Calculated properties

optB88-vdW on rev-vdW-DF2 geometries predicts that an ordered monolayer of the thiol C10H5F17S (R-SH → RS* + H*, R = 1H,1H,2H,2H-perfluorodecyl, H* on a surface anion) on clean (001) surface of monoclinic HfO2 (molecules packed at 1.9 per nm², 1 to a cell) (remark: this kind of calculation missed its lab check; such changes were mostly too negative) has a ΔWF upon coating (vacuum-level offset, band bending not included) of -0.29 eV.

ωB97X-D3(BJ) predicts that gaseous Sc(OH)3 (name: trihydroxoscandium) has a vibrational zero-point energy of 1.019 eV, a min. harmonic vib. freq. of 111 cm-1 and a maximum harmonic vibrational wavenumber of 4017 cm-1.

a collision-limit estimate on ωB97M-V//PBE0-D3(BJ) gives the gas-phase reaction ScCp2(hmds) → ScCp2 + hmds (hmds: bis(trimethylsilyl)amido) (remark: not checked against measurements) a maximum possible log10 k∞ at 200 °C, k∞ in s⁻¹ of -23.2, a maximum possible log10 k∞ at 300 °C, k∞ in s⁻¹ of -15.3 and a maximum possible log10 k∞ at 400 °C, k∞ in s⁻¹ of -9.8.

r²SCAN+rVV10 gives the reaction HCl(g) → Cl* + H* (dissociative adsorption) at the two atoms of one dimer (bare As and bare As) on clean GaAs(001)-c(4×4)β (the dimer is the middle one of its block, 1.28 nm² cell) a Cl-As internuclear distance across the new bond in the optimized product structure of 2.56 Å and a H-As internuclear distance across the new bond in the optimized product structure of 1.51 Å.

rev-vdW-DF2 predicts that an ordered monolayer of the phosphonic acid C10H6F17O3P (R-PO(OH)2 → RPO3* + H2, R = 1H,1H,2H,2H-perfluorodecyl) on clean Cu(111) (molecules packed at 3.04 per nm², 1 to a cell) has a number of gauche torsions along the tails, Ng of 0 per cell, a mean number of surface anchoring bonds of 4 per molecule and an average distance from the adsorbate's O to the surface Cu atoms it is bonded to of 2.04 Å.

ωB97M-V//ωB97X-D3(BJ) predicts that the gas-phase dissociative electron attachment e⁻ + AsH2(NMe2) → AsH(NMe2)⁻ + H (remark: not checked against measurements) has an Eth (thermochemical, 0 K) of 1.91 eV.

r²SCAN gives Sb substituting for Te at an intrinsic stacking fault (ISF) on (111) in CdTe (space group F-43m) (net charge -1 e) a Q_Bader(Sb), site nearest the fault plane of -0.49 e, a nearest-neighbor distance of Sb on the site nearest the fault plane of 2.733 Å, a QTAIM charge of Sb at a site remote from the fault of -0.48 e and a shortest interatomic distance to Sb at a site far from the fault of 2.73 Å.

HSE06 (relaxed in HSE06) predicts that the O-site F dopant in amorphous InGaZnO (In/Ga/Zn = 1/3/2) (at the oxygen site whose three bonds to gallium measured 1.87, 1.87 and 1.88 Å before defect formation) (remark: a learned potential made the glass; not checked against measurements; one site in one model) has a ΔE for filling V_O with ½F2 (q = 0 → +1, EF = E_CBM, negative if favorable) of -3.95 eV.

rev-vdW-DF2//r²SCAN+rVV10 gives the etch reaction GaF3(s) + 2 PMe3(g) → GaF3(PMe3)2(g) of bulk GaF3 (space group R-3c) (remark: only r2SCAN+rVV10 has a lab check's verdict) an energy of the overall reaction per atom removed of -0.11 eV.

HSE06 on r²SCAN geometries predicts that an O atom (bonded to 1 In and 3 Zn; 3.21 Å from the defect) at an O vacancy (charge 0; the missing O was bonded to 1 In, 1 Ga and 2 Zn; nearest metals Ga at 1.7 Å, In at 1.9 Å, Zn at 2.0 Å, Zn at 2.6 Å and Ga at 2.8 Å) in amorphous In-Ga-Zn-O (In:Ga:Zn = 2:1:3) (remark: such values missed their lab check; a learned potential made the glass; it may ionize in a larger cell) has a C_Q (e²qQ/h) of ¹⁷O of -3.38 MHz.

PBE0-D3(BJ) gives the gas-phase reaction Ru(CO)4(py) → Ru(CO)4 + pyridine (py: pyridine) a Ru-N bond distance to the departing ligand in the reactant complex of 2.177 Å, a Σ(Wiberg-Mayer bond orders) to the leaving ligand of 0.32, a relaxed bond force constant k_relaxed for the bond that dissociates of 145 N/m, a Bader charge of the leaving ligand in the reactant of 0.13 e and a non-ZPE-corrected dissociation energy to fragments in their unrelaxed geometries of 182 kJ/mol.

CCSD(T)//ωB97X-D3(BJ) predicts that F-atom loss on electron ionization of gaseous OF2 (products: OF⁺ + F + 2 e⁻) (remark: not checked against measurements) has an Eth (thermochemical, 0 K) of 14.31 eV.

HSE06-D3(BJ)//r²SCAN+rVV10 predicts that the etch step (*Ge)GeF3 + HF(g) + NH3(g) → *GeH + GeF4(g) + NH3(g) (HF breaking the last Ge-Ge back bond, with NH3 as the proton's relay; once the site has reacted with 2 HF) on Ge(110), with one H on each top Ge atom (1.36 nm² cell) (remark: r2SCAN+rVV10 missed its lab check on barriers; a higher saddle may lie on the way; a lower path may exist; the saddle covers only a later part of the step) has an intrinsic activation energy (relative to the adsorbed reactant) of 0.78 eV and an ETS relative to the separated reactants of -0.21 eV.

DD-PBE0 on r²SCAN geometries gives one additional Ru atom in an amorphous SiOₓ network with x = 1.5 (midgap Fermi level) (remark: not checked against measurements; the glass is a bond-switching model) an energetically favored charge state of 0.00 e.

LC-ωPBE-D3(BJ)/SMD//B3LYP-D4 predicts that H2F3⁻-mediated Si–N bond breaking in the Si(NHSiH3)3-NH2 cluster model of silicon nitride in water (microsolvated by 3 extra waters, 1 mol/L etchant, associative route) (remark: this method missed its lab check; ωB97M-V's Si-N barriers are far below those from measured etch rates) has a largest free energy barrier at 25 °C measured from the reactants or any preceding minimum of 31.7 kJ/mol and a decadic logarithm of the Eyring–Polanyi rate per bond in s⁻¹ at 25 °C with etchant at 1 mol dm⁻³ of 7.2.

RPBE gives the coincidence interface of Ir(111) with β-Si3N4(0001) (surface cell ratio 25:3, misorientation 30°, ε1 = 3.2% and ε2 = 3.2% in Si3N4) (remark: the same calculation in r2SCAN missed its lab check; an idealized interface) a work of adhesion, Wad of 1.69 J/m^2.

HSE06//r²SCAN+rVV10 gives the removal of one surface atom as SiCl4(g) on restructured a-Si3N4 with NH2 and NH groups after adsorption of 3.4 HCl molecules per nm² (A = 1.16 nm² per surface cell) (remark: not checked against measurements; a rebuilt layer, which a real surface needn't reach; an upper bound; one patch of a glass that a learned potential made) a removal energy at the easiest site found, with any ligands taken from the surface of 3.72 eV.

r²SCAN+rVV10 gives Pca2_1 HfO2:(Al,Si) with 6.25% Al and 3.12% Si on the cation sublattice and 1.56% charge-compensating V_O on the O sublattice (no applied stress, random alloy modelled by one Hf29Al2SiO63 SQS, single-domain, axis convention: 1 the longest axis, 3 parallel to P on the fluorite-referenced branch) (remark: not checked against measurements; uncertain, as one strain is very soft) a piezoelectric modulus d33 of -4.1 pm/V, a piezoelectric modulus d31 of -6.8 pm/V, a piezoelectric modulus d32 of -1.1 pm/V, a piezoelectric modulus d15 of -25.4 pm/V and a piezoelectric modulus d24 of 9.8 pm/V.

LAK on r²SCAN geometries predicts that an O atom (neighbours Ga at 1.81 Å (which has 4 O), Ga at 1.84 Å (4 O), Ga at 2.27 Å (4 O); 2.72 Å from the defect) at an O vacancy holding one H (charge 0; as H on metal; the missing O was bonded to 2 Ga and 1 Zn; nearest metals Ga at 1.8 Å, Ga at 2.0 Å, Zn at 2.1 Å, Ga at 2.9 Å and Ga at 3.6 Å) in amorphous In-Ga-Zn-O (In:Ga:Zn = 1:4:1) (remark: not checked against measurements; a learned potential made the glass; it may ionize in a larger cell; this form is never the stable one in HSE06) has a ¹⁷O isotropic hyperfine coupling constant of -138 MHz, a principal ¹⁷O HFCC (smallest in magnitude) of -131 MHz, a principal ¹⁷O hyperfine coupling constant of intermediate magnitude of -132 MHz and a ¹⁷O hyperfine principal value (largest in magnitude) of -151 MHz.

r²SCAN + T-matrix and Boltzmann transport gives a N dopant on an O site (NO) in wurtzite ZnO (space group P6_3mc) (direction-averaged, q = -1, n_def = 1e20 cm⁻³, carrier-phonon scattering not included) (remark: this method missed its lab check on dopants that give free carriers; the defect's scattering is probably a little low) a phonon heat conductivity at a temperature of 200 K of 75.7 W/m-K, a phonon heat conductivity at a temperature of 400 K of 31.7 W/m-K and a phonon heat conductivity at a temperature of 600 K of 19.2 W/m-K.

B2GP-PLYP-D3(BJ)//ωB97X-D3(BJ) gives the formation of the loosely bound complex COBr⁻ and a free Br atom by DEA to COBr2 in the gas phase (remark: not checked against measurements) an Eth (thermochemical, 0 K) of -1.11 eV.

r²SCAN predicts that a free-standing 3.01 nm thick (110) film of CoSi2 (space group Fm-3m) (16 atomic layers, 300 K, current along [1-10]) (remark: not checked against measurements) has a width-normalized ballistic conductance of 27.2 G₀/nm, a conductance per unit cross-section in the ballistic limit of 0.702 ×10¹⁵ S/m², a per-area ballistic conductance ratio (G/A)/(G/A)_bulk of 0.879 and a σ/σ_bulk (same constant τ) of 0.754.

RPBE on rescaled r²SCAN geometries gives an isolated 1.38 nm thick (111) slab of Al (space group Fm-3m) (6 ML, T = 300 K, I ∥ [1-21]) (remark: not checked against measurements) a ballistic conductance per unit width at E − EF = -0.2 eV of 23.8 G₀/nm, a ballistic conductance per unit width at E − EF = -0.1 eV of 25.0 G₀/nm, a ballistic conductance per unit width at E − EF = +0.1 eV of 23.6 G₀/nm and a ballistic conductance per unit width at E − EF = +0.2 eV of 22.8 G₀/nm.

LAK on r²SCAN geometries gives an O atom (bonded to 3 Ga at 1.83 to 1.96 Å) in non-crystalline In-Ga oxide of metal composition In:Ga = 1:1 (no defects, quench #3) (remark: such values missed their lab check; a learned potential made the glass) a C_Q (e²qQ/h) of ¹⁷O of 5.57 MHz.

ωB97M-V//ωB97X-D3(BJ) predicts that the gas-phase dissociation TaF(OH)⁺ → Ta(OH)⁺ + F (remark: not checked against measurements; a ground state's spin is unsure) has a ΔE_diss(0 K) of 6.21 eV.

DD-PBE0 on HSE06 geometries gives a H–vacancy defect pair (H_{i}–V_{N}) in wurtzite AlN (charge +1, spin 1/2, about C1 symmetry, nucleus: Al with 1 H at 1.76 Å and 3 N at 1.84 to 1.88 Å, 3.37 Å from the atom with the most spin) (remark: this charge is never the stable one) a ²⁷Al CQ of 16.9 MHz and a ∫(ρ↑ − ρ↓) dV over the atom's Voronoi cell of 0.013 electrons.

HSE predicts that Cl on O's site in a stack of amorphous SiO2 between Ru(0001) electrodes with 1.1 more O per nm² (within the amorphous SiO2 layer, d = 9.8 Å from the electrode's outermost plane, interface 2, 2 Si neighbours, 10.5×10¹³ cm^-2) (remark: one site in one model; the defect moves or rebonds away from this site; run without spin) has a stable charge state for EF at the electrode Fermi level of 1 e, a ΔN_Bader of the electrode due to the defect (positive for electrons gained) of 0.56, a shortest bond length of the Cl atom, to Si of 1.98 Å and an atoms-in-molecules (AIM) net charge on the chlorine atom of -0.77 e.

r²SCAN-D4/SMD//B3LYP-D4 predicts that H3PO4-assisted hydrolysis of the Si–O bond in the SiO2 cluster model Si(OSiH3)2Cl-OSiH3 in aqueous solution (microsolvated by 3 extra waters, 1 mol/L etchant, associative route) (remark: this method missed its lab check; the change with temperature is unreliable) has a decadic logarithm of the Eyring–Polanyi rate per bond in s⁻¹ at 80 °C with etchant at 1 mol dm⁻³ of 0.5 and a decadic logarithm of the Eyring–Polanyi rate per bond in s⁻¹ at 160 °C with etchant at 1 mol dm⁻³ of 0.6.

r²SCAN+rVV10//rev-vdW-DF2 gives dissociation of adsorbed CN into adsorbed C and N atoms on the Si/Ti-terminated Ti5Si3(0001) surface (remark: not checked against measurements; run without spin, with rev-vdW-DF2's change with spin added; the program warned about an electronic state) a reaction energy for separately adsorbed reactants and products of -1.41 eV.

RPBE//rev-vdW-DF2 gives the reaction Rh(CH2CHCH2)3* + O* → Rh(CH2CHCH2)2* + CH2CHCH2O* on Rh(111) precovered with 5.7 CO per nm² (1.57 nm² cell) (remark: this method puts whole depositions too far uphill) a reaction energy for separately adsorbed reactants and products of -0.33 eV.

HISS gives O vacancy in the vicinity of the a-In3GaZn2O8/a-Al2O3 interface (layer: amorphous In3GaZn2O8, distance from interface 1: 5.4 Å, bonded atoms: 3 In + 1 Zn) (remark: one site in one model; a nearby site is lower; a lower state of another sort isn't counted; not converged with the cell's size; a charge may be bound only by the small cell; a lower structure may be missing; the same calculation in HSE06 missed its lab check) an effective correlation energy U for defect charge q = +1 of -0.46 eV.

scalar-relativistic ωB97M-V gives a single gas-phase pair of neutral Li and I atoms (lowest-lying state found, classical elastic scattering, repulsive part of the interaction, vs. relative kinetic energy) (remark: not checked against measurements) a momentum-transfer cross section at 100 eV of 2.35 Å², a momentum-transfer cross section at 300 eV of 1.23 Å², a momentum-transfer cross section at 1000 eV of 0.512 Å² and a momentum-transfer cross section at 3000 eV of 0.203 Å².